Simulation summary

diamond cubic Si, complex formed by substitutional Zn and substitutional C, charge -1, spin 1/2, about Cs symmetry, nucleus: Si with 4 Si at 2.36 to 2.38 Å, 2.37 Å from the atom with the most spin, mean of 2 alike / PBEsol on HSE06 geometries (remark: the isotropic part lacks core polarization) / isotropic hyperfine constant a(²⁹Si): -16.5 MHz / axial component b of the ²⁹Si hyperfine tensor (A∥ = a + 2b): -4.93 MHz